DFT results

[RPBE ΔSCF on r²SCAN+rVV10 geometries] adsorbate-free Pt(111), surface Pt atom (bonded to 9 Pt, and to F of the adsorbate; level with the adsorbate-free surface's top heavy atom) beside the adsorbed product of the step MoF6 → MoF5* + F*, adsorption density 0.94 nm⁻² (remark: its lab check passed, but had no case like this; the program warned about the relaxation's electronic state; the product may have lower forms): EB(Pt 4f7/2) (EF = 0, calibrated to one experimental line) = 71.44 eV, ΔEB(Pt 4f7/2) relative to the substrate line = 0.37 eV